At the DFT-LDA level, InAlPAs (R3m) (ε_biax = -0.5% in the (0001) plane) shows a conduction-band effective mass of 0.08 mₑ.